First-principles data

We ran transition-state theory on PBE0-D3(BJ) on the gas-phase reaction Bi(OMe)3 + H2O → Bi(OH)(OMe)2 + MeOH (remark: not checked against measurements; the barrier from the reactants' complex may be much higher) and found that its log10(k′/s⁻¹), with k′ the pseudo-first-order rate constant at 100 Pa co-reactant and 200 °C is 1.0, its log10(k′/s⁻¹), with k′ the pseudo-first-order rate constant at 100 Pa co-reactant and 300 °C is 1.2 and its log10(k′/s⁻¹), with k′ the pseudo-first-order rate constant at 100 Pa co-reactant and 400 °C is 1.4.
We ran transition-state theory on r²SCAN-D4//PBE0-D3(BJ) on the gas-phase reaction FeCp2 + NH3 → FeCp(NH2) + CpH (remark: not checked against measurements; the products need a change of spin; the barrier from the reactants' complex may be much higher) and found that its log10(k′/s⁻¹), with k′ the pseudo-first-order rate constant at 100 Pa co-reactant and 200 °C is -19.2, its log10(k′/s⁻¹), with k′ the pseudo-first-order rate constant at 100 Pa co-reactant and 300 °C is -15.1 and its log10(k′/s⁻¹), with k′ the pseudo-first-order rate constant at 100 Pa co-reactant and 400 °C is -12.2.
When the gas-phase reaction Si(OiPr)4 + H2S → Si(OiPr)3(SH) + iPrOH is calculated with transition-state theory on PBE0-D3(BJ) (remark: not checked against measurements; the barrier from the reactants' complex may be much higher), the log10(k′/s⁻¹), with k′ the pseudo-first-order rate constant at 100 Pa co-reactant and 200 °C is -10.9, the log10(k′/s⁻¹), with k′ the pseudo-first-order rate constant at 100 Pa co-reactant and 300 °C is -8.7 and the log10(k′/s⁻¹), with k′ the pseudo-first-order rate constant at 100 Pa co-reactant and 400 °C is -7.1.
We ran transition-state theory on ωB97M-V//PBE0-D3(BJ) on the gas-phase reaction MoOF4 + NH3 → MoOF3(NH2) + HF (remark: not checked against measurements; the barrier from the reactants' complex may be much higher) and found that its log10(k′/s⁻¹), with k′ the pseudo-first-order rate constant at 100 Pa co-reactant and 200 °C is -6.3, its log10(k′/s⁻¹), with k′ the pseudo-first-order rate constant at 100 Pa co-reactant and 300 °C is -4.8 and its log10(k′/s⁻¹), with k′ the pseudo-first-order rate constant at 100 Pa co-reactant and 400 °C is -3.6.
We ran transition-state theory on ωB97M(2)//PBE0-D3(BJ) on the gas-phase reaction Hf(MeCp)2Me(OMe) + HF → Hf(MeCp)2F(OMe) + CH4 (remark: not checked against measurements; the barrier from the reactants' complex may be much higher) and found that its log10(k′/s⁻¹), with k′ the pseudo-first-order rate constant at 100 Pa co-reactant and 200 °C is 0.8, its log10(k′/s⁻¹), with k′ the pseudo-first-order rate constant at 100 Pa co-reactant and 300 °C is 1.1 and its log10(k′/s⁻¹), with k′ the pseudo-first-order rate constant at 100 Pa co-reactant and 400 °C is 1.3.
We ran transition-state theory on CCSD(T)//PBE0-D3(BJ) on the gas-phase reaction RhCp(chd) + H2 → RhH(chd) + CpH (chd: 1,3-cyclohexadiene) (remark: not checked against measurements; the saddle lies below the separated products; oxidative addition wasn't searched) and found that its log10(k′/s⁻¹), with k′ the pseudo-first-order rate constant at 100 Pa co-reactant and 200 °C is -17.5, its log10(k′/s⁻¹), with k′ the pseudo-first-order rate constant at 100 Pa co-reactant and 300 °C is -12.7 and its log10(k′/s⁻¹), with k′ the pseudo-first-order rate constant at 100 Pa co-reactant and 400 °C is -9.8.
We ran transition-state theory on ωB97M(2)//PBE0-D3(BJ) on the gas-phase reaction VCl4 + NH3 → VCl3(NH2) + HCl (remark: not checked against measurements; the barrier from the reactants' complex may be much higher) and found that its log10(k′/s⁻¹), with k′ the pseudo-first-order rate constant at 100 Pa co-reactant and 200 °C is -5.8, its log10(k′/s⁻¹), with k′ the pseudo-first-order rate constant at 100 Pa co-reactant and 300 °C is -4.2 and its log10(k′/s⁻¹), with k′ the pseudo-first-order rate constant at 100 Pa co-reactant and 400 °C is -3.1.
When the gas-phase reaction ScCl3 + H2O → ScCl2(OH) + HCl is calculated with transition-state theory on PBE0-D3(BJ)//ωB97M-V (remark: not checked against measurements; the saddle lies below the separated products; the reactants first form a complex; a lower saddle may have been missed; the barrier from the reactants' complex may be much higher), the log10(k′/s⁻¹), with k′ the pseudo-first-order rate constant at 100 Pa co-reactant and 200 °C is 4.3, the log10(k′/s⁻¹), with k′ the pseudo-first-order rate constant at 100 Pa co-reactant and 300 °C is 4.9 and the log10(k′/s⁻¹), with k′ the pseudo-first-order rate constant at 100 Pa co-reactant and 400 °C is 5.3.
When the gas-phase reaction MoOBr3 + SiH4 → Mo(O)HBr2 + SiH3Br is calculated with transition-state theory on ωB97M-V//PBE0-D3(BJ) (remark: not checked against measurements), the log10(k′/s⁻¹), with k′ the pseudo-first-order rate constant at 100 Pa co-reactant and 200 °C is -3.8, the log10(k′/s⁻¹), with k′ the pseudo-first-order rate constant at 100 Pa co-reactant and 300 °C is -2.7 and the log10(k′/s⁻¹), with k′ the pseudo-first-order rate constant at 100 Pa co-reactant and 400 °C is -2.0.
We ran transition-state theory on ωB97M(2)//PBE0-D3(BJ) on the gas-phase reaction GaI3 + HF → GaFI2 + HI (remark: not checked against measurements; the saddle lies below the separated products; the barrier from the reactants' complex may be much higher) and found that its log10(k′/s⁻¹), with k′ the pseudo-first-order rate constant at 100 Pa co-reactant and 200 °C is -1.1, its log10(k′/s⁻¹), with k′ the pseudo-first-order rate constant at 100 Pa co-reactant and 300 °C is -0.3 and its log10(k′/s⁻¹), with k′ the pseudo-first-order rate constant at 100 Pa co-reactant and 400 °C is 0.2.
We ran transition-state theory on CCSD(T)//PBE0-D3(BJ) on the gas-phase reaction SiH2(NMe2)2 + H2O → SiH(NMe2)2(OH) + H2 (remark: not checked against measurements; the barrier from the reactants' complex may be much higher) and found that its log10(k′/s⁻¹), with k′ the pseudo-first-order rate constant at 100 Pa co-reactant and 200 °C is -12.1, its log10(k′/s⁻¹), with k′ the pseudo-first-order rate constant at 100 Pa co-reactant and 300 °C is -9.7 and its log10(k′/s⁻¹), with k′ the pseudo-first-order rate constant at 100 Pa co-reactant and 400 °C is -7.9.
When the gas-phase reaction Sn(NMe2)4 + NH3 → Sn(NH2)(NMe2)3 + HNMe2 is calculated with transition-state theory on r²SCAN-D4//PBE0-D3(BJ) (remark: not checked against measurements; the barrier from the reactants' complex may be much higher), the log10(k′/s⁻¹), with k′ the pseudo-first-order rate constant at 100 Pa co-reactant and 200 °C is 0.3, the log10(k′/s⁻¹), with k′ the pseudo-first-order rate constant at 100 Pa co-reactant and 300 °C is 0.8 and the log10(k′/s⁻¹), with k′ the pseudo-first-order rate constant at 100 Pa co-reactant and 400 °C is 1.1.
When the gas-phase reaction Sb(OMe)3 + H2O → Sb(OH)(OMe)2 + MeOH is calculated with transition-state theory on CCSD(T)//PBE0-D3(BJ) (remark: not checked against measurements; the barrier from the reactants' complex may be much higher), the log10(k′/s⁻¹), with k′ the pseudo-first-order rate constant at 100 Pa co-reactant and 200 °C is -2.9, the log10(k′/s⁻¹), with k′ the pseudo-first-order rate constant at 100 Pa co-reactant and 300 °C is -2.1 and the log10(k′/s⁻¹), with k′ the pseudo-first-order rate constant at 100 Pa co-reactant and 400 °C is -1.5.
We ran transition-state theory on ωB97M(2)//PBE0-D3(BJ) on the gas-phase reaction AsH3 + H2O → AsH2(OH) + H2 (remark: not checked against measurements; the barrier from the reactants' complex may be much higher) and found that its log10(k′/s⁻¹), with k′ the pseudo-first-order rate constant at 100 Pa co-reactant and 200 °C is -24.8, its log10(k′/s⁻¹), with k′ the pseudo-first-order rate constant at 100 Pa co-reactant and 300 °C is -19.9 and its log10(k′/s⁻¹), with k′ the pseudo-first-order rate constant at 100 Pa co-reactant and 400 °C is -16.4.
We ran transition-state theory on ωB97M(2)//PBE0-D3(BJ) on the gas-phase reaction V(NEtMe)4 + NH3 → V(NH2)(NEtMe)3 + HNEtMe (remark: not checked against measurements; the barrier from the reactants' complex may be much higher) and found that its log10(k′/s⁻¹), with k′ the pseudo-first-order rate constant at 100 Pa co-reactant and 200 °C is -6.2, its log10(k′/s⁻¹), with k′ the pseudo-first-order rate constant at 100 Pa co-reactant and 300 °C is -4.9 and its log10(k′/s⁻¹), with k′ the pseudo-first-order rate constant at 100 Pa co-reactant and 400 °C is -3.9.
We ran transition-state theory on ωB97M(2)//ωB97M-V on the gas-phase reaction Nb(NtBu)(NEt2)3 + SiH4 → Nb(NtBu)H(NEt2)2 + SiH3(NEt2) (remark: not checked against measurements; the saddle lies below the separated products; a lower saddle may have been missed) and found that its log10(k′/s⁻¹), with k′ the pseudo-first-order rate constant at 100 Pa co-reactant and 200 °C is -4.8, its log10(k′/s⁻¹), with k′ the pseudo-first-order rate constant at 100 Pa co-reactant and 300 °C is -3.7 and its log10(k′/s⁻¹), with k′ the pseudo-first-order rate constant at 100 Pa co-reactant and 400 °C is -3.0.
We ran transition-state theory on ωB97M-V//PBE0-D3(BJ) on the gas-phase reaction SiH2(NEt2)2 + NH3 → SiH(NH2)(NEt2)2 + H2 (remark: not checked against measurements; the barrier from the reactants' complex may be much higher) and found that its log10(k′/s⁻¹), with k′ the pseudo-first-order rate constant at 100 Pa co-reactant and 200 °C is -14.4, its log10(k′/s⁻¹), with k′ the pseudo-first-order rate constant at 100 Pa co-reactant and 300 °C is -11.7 and its log10(k′/s⁻¹), with k′ the pseudo-first-order rate constant at 100 Pa co-reactant and 400 °C is -9.7.
When the gas-phase reaction Al(NEt2)3 + NH3 → Al(NH2)(NEt2)2 + HNEt2 is calculated with transition-state theory on ωB97M(2)//PBE0-D3(BJ) (remark: not checked against measurements; the saddle lies below the separated products; the reactants first form a complex; the barrier from the reactants' complex may be much higher), the log10(k′/s⁻¹), with k′ the pseudo-first-order rate constant at 100 Pa co-reactant and 200 °C is 4.1, the log10(k′/s⁻¹), with k′ the pseudo-first-order rate constant at 100 Pa co-reactant and 300 °C is 3.7 and the log10(k′/s⁻¹), with k′ the pseudo-first-order rate constant at 100 Pa co-reactant and 400 °C is 3.4.
We ran transition-state theory on ωB97M(2)//PBE0-D3(BJ) on the gas-phase reaction SiMe3(NMe2) + HF → SiMe3F + HNMe2 (remark: not checked against measurements; the barrier from the reactants' complex may be much higher) and found that its log10(k′/s⁻¹), with k′ the pseudo-first-order rate constant at 100 Pa co-reactant and 200 °C is 0.7, its log10(k′/s⁻¹), with k′ the pseudo-first-order rate constant at 100 Pa co-reactant and 300 °C is 0.9 and its log10(k′/s⁻¹), with k′ the pseudo-first-order rate constant at 100 Pa co-reactant and 400 °C is 1.1.
When the gas-phase reaction Zn(OMe)2 + HF → ZnF(OMe) + MeOH is calculated with transition-state theory on CCSD(T)//PBE0-D3(BJ) (remark: not checked against measurements; the saddle lies below the separated products; the reactants first form a complex; the barrier from the reactants' complex may be much higher; at the collision or kT/h limit), the log10(k′/s⁻¹), with k′ the pseudo-first-order rate constant at 100 Pa co-reactant and 300 °C is 6.9.
We ran transition-state theory on ωB97M-V//PBE0-D3(BJ) on the gas-phase reaction SiH3(NMe2) + NH3 → SiH2(NH2)(NMe2) + H2 (remark: not checked against measurements; the barrier from the reactants' complex may be much higher) and found that its log10(k′/s⁻¹), with k′ the pseudo-first-order rate constant at 100 Pa co-reactant and 200 °C is -14.4, its log10(k′/s⁻¹), with k′ the pseudo-first-order rate constant at 100 Pa co-reactant and 300 °C is -11.6 and its log10(k′/s⁻¹), with k′ the pseudo-first-order rate constant at 100 Pa co-reactant and 400 °C is -9.5.
When the gas-phase reaction BEt3 + H2S → BEt2(SH) + C2H6 is calculated with transition-state theory on PBE0-D3(BJ) (remark: not checked against measurements; the barrier from the reactants' complex may be much higher), the log10(k′/s⁻¹), with k′ the pseudo-first-order rate constant at 100 Pa co-reactant and 200 °C is -5.2, the log10(k′/s⁻¹), with k′ the pseudo-first-order rate constant at 100 Pa co-reactant and 300 °C is -3.9 and the log10(k′/s⁻¹), with k′ the pseudo-first-order rate constant at 100 Pa co-reactant and 400 °C is -2.9.
We ran transition-state theory on r²SCAN-D4//PBE0-D3(BJ) on the gas-phase reaction Ru(iPr-amd)3 + H2O → Ru(OH)(iPr-amd)2 + HiPr-amd (iPr-amd: N,N'-diisopropylacetamidinato) (remark: not checked against measurements; the saddle lies below the separated products; the barrier from the reactants' complex may be much higher) and found that its log10(k′/s⁻¹), with k′ the pseudo-first-order rate constant at 100 Pa co-reactant and 200 °C is -4.5, its log10(k′/s⁻¹), with k′ the pseudo-first-order rate constant at 100 Pa co-reactant and 300 °C is -3.4 and its log10(k′/s⁻¹), with k′ the pseudo-first-order rate constant at 100 Pa co-reactant and 400 °C is -2.6.
When the gas-phase reaction Mo(OiPr)6 + H2O → Mo(OH)(OiPr)5 + iPrOH is calculated with transition-state theory on PBE0-D3(BJ) (remark: not checked against measurements; the barrier from the reactants' complex may be much higher), the log10(k′/s⁻¹), with k′ the pseudo-first-order rate constant at 100 Pa co-reactant and 200 °C is -7.6, the log10(k′/s⁻¹), with k′ the pseudo-first-order rate constant at 100 Pa co-reactant and 300 °C is -6.1 and the log10(k′/s⁻¹), with k′ the pseudo-first-order rate constant at 100 Pa co-reactant and 400 °C is -5.1.